HfSnS4 in Pmmn by HSE06@PBE -> calculated band gap 1.7 eV
CdI2-type MgI2 in P-3m1, #164 by HSE06@PBE -> calculated smallest direct gap 4.735 eV
TiPtS4 in P2/m by PET-MAD-S 1.6+D3(BJ) (machine-learned potential) -> lowest optical phonon at the zone centre (negative if imaginary) -131.6 cm⁻¹
MgSiN2 in R3m, #160 by BLYP -> formation energy -1.0 eV per atom
GeSiS4 in I-4, #82, +3.6% strain along the [110] axis, no transverse cell relaxation by MACE-MPA-0+D3(BJ) (machine-learned potential) -> energy relative to the unstrained cell 3.599 meV/atom, uniaxial stress, positive in tension 1.335 GPa
Co2Ni3Si10 in R-3m, #166, ε_biax = -1.6% in the (0001) plane by GFN1-xTB (tight binding) (remark: doubtful: it relaxed to a cell whose proportions differ from the given one's by over 8%) -> volume 15 Å³ per atom
CsCl-type CsBr by r²SCAN -> shear modulus (Hill average) 9.44 GPa, Young's modulus (Hill average) 23.55 GPa, elastic constant C11 30.64 GPa, elastic constant C12 7.94 GPa, elastic constant C44 8.35 GPa; vs experimental value: shear modulus 8.8 GPa (cubic, 293 K, polycrystal average from single-crystal data), Young's modulus 22 GPa, C11 30.7 GPa, C12 8.07 GPa (CsCl type, single crystal, 298 K, adiabatic), C44 7.56 GPa (single crystal, 300 K)
PbHgS2 in P3m1, #156 by PET-MAD-S 1.6+D3(BJ) (machine-learned potential) (remark: without LO-TO splitting) -> highest zone-center phonon 267 cm⁻¹
NbMoO5 in Amm2, #38, at the lattice parameters of VMoO5 by GGA-PBE -> mean distance to the nearest neighbour 1.859 Å, mean distance from the Nb site to its 6 nearest neighbours 1.988 Å
Fe3Co2Ni in P4/mmm by GGA-PBEsol -> formation energy 0.0 eV per atom
CuAu-ordered AgInSe2, ε_biax = -1.5% in the (110) plane by GGA-PBEsol -> lattice constant a 4.225 Å, lattice constant c 6.058 Å, density 5.850 g/cm³, mean distance to the nearest neighbour 2.593 Å, shortest distance from Se to its first shell of neighbours 2.587 Å, longest distance from Se to its first shell of neighbours 2.611 Å; vs experimental value: unstrained AgInSe2 (chalcopyrite, I-42d): density 5.81 g/cm³ (X-ray)
NbMo3 in Cmmm, #65 by LDA -> calculated band gap 0.0 eV
Li3SbNi2O6 in C2/c, #15 by GGA-PBEsol (remark: doubtful: it includes the strain energy of another functional's geometry) -> formation energy -1.3 eV per atom
V4GaSe8 in F-43m, #216, at the lattice parameters of V4GaS8 by r²SCAN -> density of states within about 0.4 eV of the Fermi level 0.638 states/eV per atom
kesterite-type MgCu2SnS4, uniaxially strained by -0.75% along [001] by GGA-PBEsol -> hole mass (harmonic mean over directions) 0.244 m_e, energy relative to the unstrained cell 0.170 meV/atom, uniaxial stress, positive in tension -0.319 GPa
Sn2SSe in Pmm2, #25 by GGA-PBE -> formation energy -0.4 eV per atom
TiPdSi2 in Pmc2_1, #26, ε_biax = -1% in the (010) plane by GGA-PBE -> density of states within about 0.4 eV of the Fermi level 0.530 states/eV per atom, energy relative to the unstrained cell 1.369 meV/atom, mean in-plane stress, positive in tension -1.498 GPa
MgSiO3 in R3c, -2.4% uniaxial strain along [1-100], other dimensions held by revPBE -> calculated band gap 5.2 eV; vs experimental value: unstrained MgSiO3 (enstatite, Pbca): band gap 8.8 eV (300 K, normal-incidence specular reflectance)
GaSBr, 2D slab by GGA-PBEsol -> hole mass (harmonic mean over directions) 0.432 m_e
FeSb3 skutterudite, +3% [110]/[001] shear strain by MACE-MPA-0 (machine-learned potential) -> energy relative to the unstrained cell 2.594 meV/atom, shear stress 1.158 GPa
Ge5S3Te2 in I4/mmm, #139 by LDA -> density 5.517 g/cm³, mean distance to the nearest neighbour 2.634 Å, lattice constant a 3.943 Å, lattice constant c 27.67 Å, mean distance from the Ge site to its 6 nearest neighbours 2.785 Å
Al2B3N3P2 in Cm, at 15 GPa by LAK -> hole mass (harmonic mean over directions) 0.442 m_e
TiZr2O6 in I4/mmm by GGA-PBE -> formation energy -3.2 eV per atom
luzonite-type Ga3AlAs4, ε_biax = +2.4% in the (001) plane by WC -> calculated smallest direct gap 0.391 eV; vs experimental value: Ga0.75Al0.25As (alloy, F-43m): band gap 1.81 eV (film, 300 K, direct, reflectivity)
Hf3Si3C4Ge2 in P3m1, #156 by LDA -> density of states within about 0.4 eV of the Fermi level 0.288 states/eV per atom
VSSe, sheet by HSE -> largest spin moment on one atom 1.219 μB
TiMoIr3Co3 in P-4m2, #115, ε_biax = -1% in the (001) plane by GGA-PBEsol -> volume 13 Å³ per atom
PbO, 2D slab, biaxially strained in plane by +1% by LDA -> electron affinity 2.5 eV
MgHgCl2Br2 in Cm, #8 by PET-OMat-S+D3(BJ) (machine-learned potential) -> formation energy -1.3 eV per atom
Pt2In3Al in Cmmm by GGA-PBE -> density of states within about 0.4 eV of the Fermi level 0.391 states/eV per atom
Sc2TaNbO8 in P2, #3 by GGA-PBEsol (remark: doubtful) -> hole mass (harmonic mean over directions) 2.667 m_e
Zr3Al3C5 in P6_3/mmc, #194 by GGA-PBE -> density of states within about 0.4 eV of the Fermi level 0.093 states/eV per atom